Simulation summary

Zr7VFeNi7As8 [Pm]
functional: DFT-r2SCAN
shear modulus: 72 GPa
Young's modulus: 188 GPa

HgAl2SiAs4 [I-42m]
functional: r²SCAN+rVV10
shear modulus: 40 GPa
Young's modulus: 103 GPa